DFT results

Formula	Space group	Method	Result
Sn2CoLa	Cmcm, #63	r2SCAN meta-GGA	DOS at the Fermi level (SOC included) 0.41 per eV per atom
Ba2Au2In	P4/mbm	r2SCAN meta-GGA	mean atoms-in-molecules (AIM) basin volume for Ba 27.4 Å³; mean atoms-in-molecules (AIM) basin volume for Au 32.7 Å³; mean atoms-in-molecules (AIM) basin volume for In 37.4 Å³
Al2Te5	Cmc21	r²SCAN+rVV10	m_h* (∥ a) 0.31 mₑ; c-axis hole effective mass 0.91 mₑ; hole mass along the b-axis 2.3 mₑ
hexagonal MnRb2F6	-	r²SCAN+U	paramagnetic Curie temperature θ_p -0.072 K
Bi3Sn3La8	C2, #5	r²SCAN+rVV10	plasma frequency 1.55 eV; square root of the mean-square Fermi velocity 1.94 ×10⁵ m/s; interconnect figure of merit ρλ 43.8 ×10⁻¹⁶ Ω m²; minimum plasma frequency 1.38 eV; ω_p,max 1.70 eV; ρλ product along the best axis 36.7 ×10⁻¹⁶ Ω m²
CaMn3C4O12	R32, #155	r²SCAN+U shifted to the HSE06 gap	ordinary refractive index at 589 nm 1.79; index of refraction for c-polarized light (589 nm) 1.59
InPbKBr6	P-31c, #163	r²SCAN+rVV10	electron DOS mass m_de 2.3 mₑ; effective density of states for electrons at T = 300 K 8.7e+19 cm⁻³; energy difference between the first and second conduction bands 0.00 eV; hole effective mass m_p* 6.8 mₑ; m_h* (DOS) 12 mₑ; valence band effective density of states N_v at 300 K 1.1e+21 cm⁻³
Cu3Ba2O4Cl2	I4/mmm, #139	r²SCAN+U	number of electrons in occupied 3p states per Cl atom 5.7; VBM-referenced center of mass of the occupied Cl 3p partial DOS -3.41 eV
U2PH2Se	P-3m1, #164	HSE06 hybrid DFT	calculated band gap E_g 0.00 eV
Mo2NiP	C2/m	r2SCAN meta-GGA	calculated band gap E_g 0.00 eV
Ga6Mg2Y	P6/mmm, #191	r2SCAN meta-GGA	C11 112 GPa; C12 50.5 GPa; C13 56.9 GPa; C33 56.9 GPa; C44 34.0 GPa
Sc7NBr12	R-3	r²SCAN+rVV10	d ln μ/d ln V of the magnetic moment μ 2.42; K 31.8 GPa